Computed values

interstitial O near SiO2 on Si-strained Si0.5Ge0.5(001) (site in a-SiO2 at 0.3 Å from interface no. 1, coordinated by 2 Si in the 0 state and by 2 Si in the -2 state) was studied in HSE06 (remark: one site in one model; one charge is only metastable; its rebonding leaves an atom further out short of a bond; this method missed its lab check), where its transition level above valence band of Si0.5Ge0.5 (0/-1) equals 3.36 eV, its transition level below conduction band of Si0.5Ge0.5 (0/-1) equals -2.62 eV, its transition level above valence band of amorphous SiO2 (0/-1) equals 7.37 eV, its transition level below conduction band of amorphous SiO2 (0/-1) equals 0.10 eV, its transition level above valence band of Si0.5Ge0.5 (0/-2) equals 2.00 eV and its transition level below conduction band of Si0.5Ge0.5 (0/-2) equals -1.26 eV.
Within PBEsol, interstitial Co in rhombohedral LaAlO3 in R-3c (in the lowest form on its migration path) (remark: rough, as the host's stress is far from linear; a rival form or path lies close; the supercell may bias an open shell's anisotropy; depends on the cell's size; not checked against measurements) is found to have a lowest principal value of the elastic dipole (positive if it expands the crystal) (charge 0) of 8.5 eV, a middle principal value of the elastic dipole (positive if it expands the crystal) (charge 0) of 15.2 eV and a highest principal value of the elastic dipole (positive if it expands the crystal) (charge 0) of 21.2 eV.
Within r2SCAN+rVV10, polar Pca2₁ Hf0.5Zr0.5O2 containing Sr on 6.25% of cation sites together with compensating O-site vacancies on 3.12% of O sites (lattice-matched to the polar phase's (111) plane under 0% biaxial strain, own minimum-energy orientation, cation disorder from a single Hf15Zr15Sr2O62 SQS) is found to have an effective coordination number of Sr of 6.2, a mean bond length of Sr of 2.452 Å, an effective coordination number of Hf of 6.6, a mean bond length of Hf of 2.126 Å, an effective coordination number of Zr of 6.4 and a mean bond length of Zr of 2.138 Å.
Within LAK on r2SCAN geometries, an In atom (neighbours O at 2.11, 2.12, 2.13, 2.18, 2.19 and 2.36 Å; nearest metal Zn at 3.12 Å; 7.28 Å from the defect) at an O vacancy holding one H (charge 0; as H on metal; the missing O was bonded to 1 In, 1 Ga and 1 Zn; nearest metals Ga at 2.1 Å, Zn at 2.2 Å, In at 2.5 Å, Zn at 3.0 Å and Zn at 3.5 Å) in amorphous In-Ga-Zn oxide (In:Ga:Zn = 4:2:3) (remark: a learned potential made the glass; it may ionize in a larger cell; this form is never the stable one in HSE06) is found to have a net s spin on the atom (in its PAW sphere) of 0.002 electrons, a net p spin on the atom (in its PAW sphere) of 0.001 electrons and a net d spin on the atom (in its PAW sphere) of 0.000 electrons.
Ge on Ga's site next to a vacancy of Ga in wurtzite GaN in P63mc (net spin 1 μB at charge -1 and 0 μB at charge -2) was studied in HSE06, where its mass-weighted displacement ΔQ between the charge states (-1/-2) equals 1.62 amu^½ Å and its largest displacement of an atom between the charge states (-1/-2) equals 0.09 Å.
Within r2SCAN+rVV10, the reaction Nb-O + HBr → Nb-Br + H-O of one molecule with one Nb-O bond in a-Nb2O5 (one bond chosen as representative, 1.91 Å long, coordination 5 O at the attacked Nb and 2 Nb at the leaving O, angle at that O 151°) (remark: a learned potential made the glass; the molecule splits at another bond first; the attacked bond doesn't fully break) is found to have a calculated gap of the cell at Γ (in the product) of 3.06 eV.
hydroxylated MgO(111), with 13.1 bridging OH per nm², after adsorbing 8.7 HCl per nm² (0.92 nm² cell) was studied in r2SCAN+rVV10 (remark: a rebuilt layer, which a real surface needn't reach; from a provisional projection), where its mean ICOHP of the intact back bonds to O before the modification (lifted surface Mg bonded to 3 Cl of the added atoms) equals -1.52 eV and its mean ICOHP of the intact back bonds to O after the modification (lifted surface Mg bonded to 3 Cl of the added atoms) equals -1.29 eV.
An In atom (bonded to 5 O; 3.77 Å from the defect) (the lower in coupling of 2 such) at interstitial H (charge -1; as H on metal; nearest metals Ga at 1.6 Å, In at 2.0 Å, Zn at 3.0 Å, Ga at 3.1 Å and In at 3.5 Å) in amorphous phase of In-Ga-Zn-O with 2:3:1 cation stoichiometry was studied in LAK on r2SCAN geometries (remark: such values missed their lab check, which had only other elements; a learned potential made the glass; usually not the lowest form at this charge; includes a lasting rearrangement of the glass), where its quadrupole coupling C_Q of ¹¹⁵In equals -160 MHz.
Atomic carbon adsorbed on the (100) surface of TiN in Fm-3m (unreconstructed vicinal (501) surface, steps along [010], terrace width 10.5 Å, one C atom per 8.4 Å of step length) was studied in r2SCAN+rVV10 on rescaled PBEsol geometries (remark: this method missed its lab check; a single point with large forces left, so relaxing it would change the energy; the surface rearranges with the guest at the step, so a lower structure may exist), where its binding energy to the step (from its best terrace site to its best step site, positive if it gathers at steps) equals 1.10 eV, its change in the step energy per length (on moving the C from the terrace to the step) equals -130 meV/Å, its log10 of the ratio of its best step site's occupancy to its best terrace site's (dilute Boltzmann estimate at 25 °C) equals 18.7, its log10 of the ratio of its best step site's occupancy to its best terrace site's (dilute Boltzmann estimate at 200 °C) equals 11.8 and its log10 of the ratio of its best step site's occupancy to its best terrace site's (dilute Boltzmann estimate at 400 °C) equals 8.3.
CH2CHCHN(CH2)CH2 adsorbed on Si-terminated NiSi2(111) precovered with 7.8 O per nm² (1.15 nm² cell) was studied in rev-vdW-DF2 (remark: the surface itself rearranges; the layer rearranges into a lower form than its reference; an adsorbed state may be short-lived; the search may have missed a lower arrangement of the layer; may include a further rebuilding of the surface), where its net Bader charge on the adsorbate equals -1.65 e, its work function change on adsorption equals -1.09 eV and its highest harmonic wavenumber of the adsorbate equals 3050 cm-1.
an unsaturated bond on a Ga atom bonded to three N atoms, close to the interface of Si3N4 on the polar faces of GaN (0.6 Å into the GaN from interface 1, the Ga face, (0001), of GaN against Si3N4, total charge 0, reaction: Ga• + HF → Ga-F + H) was studied in HISS (remark: one path at one site in one model; the released atom ends up bonded, not free; an end point may not be fully relaxed; the start is hardly a minimum; the climb out of an intermediate well exceeds this barrier; more than one step, with one saddle converged; not checked against measurements), where its forward barrier equals 0.04 eV.
the aqueous equilibrium [Ce(H2O)9]⁴⁺ + SO4²⁻ ⇌ [Ce(SO4)(H2O)7]²⁺ + 2 H2O (ligand, in any protonation state: sulfate) was studied in r2SCAN-D4/SMD//B3LYP-D4 with 12 explicit outer waters (remark: the same calculation in ωB97M-V/SMD missed its lab check; the method's mean absolute error on like measurements is 2.9 log units), where its log10 of the binding constant at 25 °C equals 8.8.
A Ga atom (bonded to 4 O; 3.65 Å from the defect) at an O vacancy holding two H (charge 0; as two H on metals; the missing O was bonded to 3 Ga; nearest metals Ga at 2.1 Å, Ga at 2.3 Å, Ga at 2.9 Å, Zn at 3.0 Å and Ga at 3.2 Å) in amorphous phase of In-Ga-Zn-O with 1:4:1 cation stoichiometry was studied in r2SCAN (remark: not checked against measurements; a learned potential made the glass; includes a lasting rearrangement of the glass; with the core hole its sign may differ), where its initial-state Ga 1s binding-energy shift (relative to its element's mean in the defect-free film) equals 0.04 eV and its initial-state Ga 1s binding-energy shift (relative to the same atom without the defect) equals -0.04 eV.
The complex formed by Hf-site Si and the O vacancy in HfZrO4 in Pc (2Hf+2Zr-coordinated O site (mean 2.19 Å), net spin polarization 1 μB in the +1 charge state and 0 μB in the 0 charge state, 0 state taken in its metastable configuration) was studied in r2SCAN (remark: one charge is never the lowest (negative U); such values missed their lab check), where its relaxation energy (charge +1, from the geometry of charge 0) equals 0.82 eV, its Huang Rhys factor (charge +1, from the geometry of charge 0) equals 21, its effective phonon energy (charge +1, along the +1/0 configuration coordinate) equals 31 meV, its relaxation energy (charge 0, from the geometry of charge +1) equals 0.74 eV, its Huang Rhys factor (charge 0, from the geometry of charge +1) equals 19 and its effective phonon energy (charge 0, along the +1/0 configuration coordinate) equals 30 meV.
the reaction Ni(EtCp)* + H* → Ni* + EtCpH* on Al-terminated NiAl(100) (EtCpH: 1-ethylcyclopentadiene) was studied in RPBE//rev-vdW-DF2 (remark: this method puts whole depositions too far uphill), where its reaction energy (each species adsorbed separately) equals 0.42 eV.
Zn-site Pd in MgZnO2 in Pmc21 (ordered alloy) was studied in HSE06, where its zero phonon line (electron capture at charge +1) equals 2.32 eV, its relaxation energy (electron capture at charge +1) equals 0.91 eV, its mean phonon energy (electron capture at charge +1) equals 71 meV, its lower bound on the Huang Rhys factor (electron capture at charge +1) equals 12.7, its classical barrier to nonradiative capture (electron capture at charge +1) equals 0.55 eV and its emission peak if radiative (electron capture at charge +1) equals 1.42 eV.
Within DD-PBE0 on HSE06 geometries, Hf on Si's site next to Si on N's site in beta-Si3N4 in P63/m (charge -2, spin 1/2, on the N site with 3 Si at a mean 1.74 Å, about C1 symmetry, nucleus: Si with 4 N at 1.70 to 1.75 Å, 5.11 Å from the atom with the most spin) is found to have a net spin on the atom (in its Voronoi cell) of 0.010 electrons.
atomic H adsorbed on Ru(10-15) precovered with 1.2 dmbd per nm² (1.69 nm² cell, dmbd: 2,3-dimethylbutadiene) was studied in rev-vdW-DF2 (remark: this method missed its lab check on clean surfaces; the clean surface's cell may differ in width), where its change in adsorption energy from the clean surface (positive if weaker) equals -0.03 eV.
Within HSE06, Hf-site Pd in monoclinic HfO2 (charge +1, spin 1/2, about C1 symmetry, nucleus: Hf with 7 O at 2.04 to 2.26 Å, 4.73 Å from the atom with the most spin) (remark: hardly checked against measurements for such a metal; the isotropic part lacks core polarization) is found to have a principal ¹⁷⁷Hf hyperfine value (smallest in size) of -0.20 MHz, a principal ¹⁷⁷Hf hyperfine value (middle in size) of -0.25 MHz and a principal ¹⁷⁷Hf hyperfine value (largest in size) of 1.46 MHz.
Within r2SCAN, a Ga atom (with a share of the trapped electrons; neighbours O at 1.87, 1.97 and 1.98 Å; nearest metal Zn at 2.60 Å; 1.54 Å from the defect) at an O vacancy with one H 2.0 Å away (charge -1; as H on metal; the missing O was bonded to 2 Ga and 2 Zn; the metals nearest to the vacant site are Ga at 1.5 Å, Zn at 1.6 Å, Ga at 2.0 Å, Zn at 2.7 Å and Zn at 2.8 Å) in amorphous gallium zinc oxide with an atomic Ga:Zn ratio of 2:1 (remark: such values missed their lab check; a learned potential made the glass; metals trap two of the electrons) is found to have a quadrupole coupling C_Q of ⁷¹Ga of -25.5 MHz and a field-gradient asymmetry η of 0.45.
Within r2SCAN, a free-standing 0.62 nm diameter [111] nanowire of ZrN in Fm-3m (20 atoms per repeat, as Zr10N10, 300 K, current along the wire) (remark: not checked against measurements; magnetic here, unlike the bulk, perhaps spuriously; another spin state competes) is found to have a ballistic conductance (Fermi level shifted by -0.2 eV) of 0.781 G₀, a ballistic conductance (Fermi level shifted by -0.1 eV) of 0.337 G₀, a ballistic conductance (Fermi level shifted by +0.1 eV) of 0.660 G₀ and a ballistic conductance (Fermi level shifted by +0.2 eV) of 1.21 G₀.
NH* + O* → OH* + N* on Ni2Al3 (10-11), Al-terminated surface was studied in RPBE//rev-vdW-DF2 (remark: not checked against measurements), where its reaction energy (each species adsorbed separately) equals 0.22 eV.
An In atom (bonded to 5 O at 2.03 to 2.25 Å) in amorphous indium zinc oxide with an atomic In:Zn ratio of 5:1 (melt-quench model no. 3, without defects) was studied in r2SCAN (remark: such values missed their lab check, which had only other elements; a learned potential made the glass), where its quadrupole coupling C_Q of ¹¹⁵In equals 288 MHz and its field-gradient asymmetry η equals 0.68.
O-deficient site (V_O) with 2 H added, close to the a-La2O3/a-HfO2 interface (0.5 angstroms inside the HfO2 (amorphous) from interface 1) was studied in HSE06 (remark: one site in one model), where its net spin moment (charge state +2) equals 0.00 μB.
Within r2SCAN+rVV10//rev-vdW-DF2, the reaction H2* → 2 H* on Si-terminated MnP-type RhSi(011) (axes b < a < c) precovered with 15.2 H per nm² (1.58 nm² cell) (remark: not checked against measurements) is found to have a reaction energy (each species adsorbed separately) of 0.08 eV.
The reaction AsH3(g) + Cl* → AsH2* + HCl(g) (exchange with a surface group; the molecule's H atom bonds to the surface group's Cl atom, and the rest of the molecule stays on the surface) at a surface Al atom on otherwise bare AlSb(110) (H* on an Sb next to the site, 1.61 nm² cell) was studied in RPBE//r2SCAN+rVV10 (remark: not checked against measurements), where its adsorption energy before reaction (negative if bound) equals -0.34 eV and its reaction energy (from the separated reactants to the separated products) equals 1.22 eV.
Ni_i in amorphous GeO2 (averaged over the lowest-energy site in each cell) was studied in DD-PBE0 on r2SCAN geometries (remark: not checked against measurements; a learned potential made the glass), where its transition level above valence band (+2/0) equals 4.73 eV.
O3 on the bare (110) surface of rutile GeO2 (associative (non-dissociative) adsorption at 0.93 nm⁻²) was studied in r2SCAN+rVV10 (remark: depends on the slab's thickness), where its adsorption energy (negative if bound) equals -0.86 eV.
The reaction Si-OH + CH3OH → Si-OCH3 + H2O of one molecule with one Si-OH bond in amorphous SiO2 containing one OH for every six silicon atoms (simulated as Si36O75H6) (at one 1.61 Å bond picked for a low transition state, with the attacked Si bonded to 4 O, and the leaving O to 1 H and 1 Si at an angle of 121° to the bond, in the product) was studied in r2SCAN+rVV10 (remark: the glass is a bond-switching model), where its Bader charge of the attacked Si equals 3.25 e and its Bader charge of the molecule's O equals -1.42 e.
the reaction H2* → 2 H* on Al-terminated γ-TiAl(110) precovered with 7.3 I per nm² (surface cell area 1.37 nm²) was studied in optB88-vdW//rev-vdW-DF2 (remark: the same calculation in rev-vdW-DF2 missed its lab check on clean surfaces' barriers; the surface itself rearranges; the layer rearranges into a lower form than its reference; an adsorbed state may be short-lived; counts from the reactant's rearranged layer; the search may have missed a lower arrangement of the layer; may include a further rebuilding of the surface; the saddle is mainly another motion than the bond's breaking), where its activation barrier from the adsorbed reactant equals 0.89 eV and its reverse activation barrier from the separately adsorbed products equals 2.63 eV.
Within r2SCAN+rVV10, a substrate-free Hf0.5Zr0.5O2 film with a thickness of 6 cation layers, cut parallel to the (001) plane of the polar Pca21 crystal (polar along c, Hf and Zr alternating plane by plane, 1×2 supercell, 2 OH⁻ added to the positive end and 2 H⁺ added to the negative end of the polarization, 1 Zn replacing Hf and 1 missing O per 53 Å² cell, dopants placed in the outermost cation layer at the negative end) (remark: this method missed its lab check; includes a lasting rearrangement of the host; the doped film is only metastable with the dopants in the middle; includes a rearrangement of a face with the dopants in the middle) is found to have a segregation energy from the film's middle (negative if favorable) of -1.381 eV per Zn.
Mg- and Nb-codoped o-HfO2 (Pca2₁), Mg at 3.12% and Nb at 6.25% of the cation sublattice (0 GPa, one Hf29Nb2MgO64 quasirandom supercell, spatially uniform +P to −P switching, tetragonal pathway) was studied in PBEsol (remark: not checked against measurements), where its switching barrier equals 67.0 meV per formula unit, its energy of the reversed state relative to the start, with the dopants left in place equals -1.1 meV per formula unit and its spontaneous polarization (half the charge switched along c) equals 54.4 μC/cm².